Computed values

HSE06 predicts that the MgCdHgS$_{3}$ (010) surface [Imm2, no. 44] (thickness t = 4.1 Å) has an IP of 6.45 eV.
PBEsol predicts that a slab model of the (100) surface of Y$_{2}$IrSi$_{2}$ (approximately 13 Å thick, indexed in the unit cell of the ordered structure) has a lattice constant a of 4.435 Å, a unit-cell edge length b of 6.448 Å, an average nearest-neighbor distance ⟨d$_{NN}$⟩ of 2.638 Å and a z$_{max}$ − z$_{min}$ of the atomic positions of 11.88 Å.
PBEsol+DMFT gives the point defect Mg$_{\mathrm{Nb}}$ in niobium monoxide [Pm$\bar{3}$m, no. 221] (1/12 substitution) a max. long-lived d moment (PM state) of 0.110 Bohr magnetons and a largest instantaneous d-electron local moment of 1.582 Bohr magnetons.
PET-MAD-S 1.6 (machine-learned potential) predicts that the WMoC$_{2}$ (100) surface [Imm2, no. 44] (thickness t = 5.8 Å) has a surface formation energy of 3.70 J m⁻².
PBEsol gives the (100) surface of MnBiS2Br [C2/m] (6.2 Å film) (remark: not the ground state) a work function Φ of 3.84 eV.
PBEsol predicts that a neutral In vacancy in rock-salt InAs [Fm-3m] (32-atom cell, As-rich) (remark: doubtful) has a defect formation enthalpy ΔH$_{f}$ of 1.50 eV.
r²SCAN gives the (001) surface of Ag4TeO5 [I4/m] (5.9 Å film) an electron affinity (EA) of 5.04 eV.
HSE12s predicts that LaScLu$_{2}$S$_{6}$ [Pmn2$_{1}$, no. 31] (remark: doubtful: it includes the strain energy of another functional's geometry) has a LaLuS$_{3}$–ScLuS$_{3}$ mixing energy (Pnma endmembers as reference) of 5.615 meV per atom.